Compound  Symmetry  Case  Theory  N↑ − N↓ in the atom's Voronoi cell [electrons]
diamond cubic Si  Fd-3m, cubic  substitutional Se atom (Se_Si), charge +1, spin 1/2, about Td symmetry, nucleus: Si with 4 Si at 2.35 to 2.36 Å, 3.86 Å from the atom with the most spin, mean of 12 alike  DD-PBE0 on HSE06 geometries  0.006
zinc-blende InP  -  In vacancy (V_In), charge -2, spin 1/2, about C3v symmetry, nucleus: In with 4 P at 2.56 Å, 6.36 Å from the atom with the most spin, mean of 3 alike  r2SCAN on HSE06 geometries  0.005